With rev-vdW-DF2, we obtain for an ordered monolayer of the amine C8H19N (R-NH2 → RNH2*, R = octyl) on bare Al(111) (4.84 molecules per nm², 1 per cell) (remark: not checked against measurements) a substrate work function before coating of 4.30 eV.
With r2SCAN+rVV10 on rev-vdW-DF2 geometries, we obtain for an ordered monolayer of the thiol C12H10S (R-SH → RS* + ½ H2, R = biphenyl-4-yl) on bare Ir(111) (4.49 molecules per nm², 2 per cell) (remark: not checked against measurements) a substrate work function before coating of 5.64 eV.
Calculations on an ordered monolayer of the amine C6H7N (R-NH2 → RNH2*, R = phenyl) on uncoated RuAl(110) substrate (3.99 molecules per nm², 2 per cell) with optB88-vdW on rev-vdW-DF2 geometries (remark: not checked against measurements; r2SCAN+rVV10's magnetism here may be an artefact; noisy by about 0.05 eV) yield a substrate work function before coating of 4.92 eV.
With r2SCAN+rVV10 on rev-vdW-DF2 geometries, we obtain for an ordered monolayer of the carboxylic acid C13H26O2 (R-COOH → RCOO* + ½ H2, R = dodecyl) on clean Cu(110) (3.72 molecules per nm², 1 per cell) (remark: not checked against measurements) a substrate work function before coating of 4.55 eV.
Calculations on an ordered monolayer of the carboxylic acid C9H18O2 (R-COOH → RCOO* + ½ H2, R = octyl) on bare Ti(0001) (3.85 molecules per nm², 2 per cell) with optB88-vdW on rev-vdW-DF2 geometries (remark: not checked against measurements; r2SCAN+rVV10's magnetism here may be an artefact; noisy by about 0.05 eV) yield a substrate work function before coating of 4.58 eV.